Calculated properties

gaseous CH2FCN⁺, doublet, cation of: fluoroacetonitrile; ωB97X-D3(BJ); F partial atomic charge (Hirshfeld) 0.03 e; total Hirshfeld charge of the CH2 moiety 0.52 e; net Hirshfeld charge on the carbon atom carrying no hydrogen atoms 0.30 e; N partial atomic charge (Hirshfeld) 0.15 e; Hirshfeld spin population ρ_spin(F) 0.06; integrated spin density on the CH2 fragment (Hirshfeld partitioning) 0.23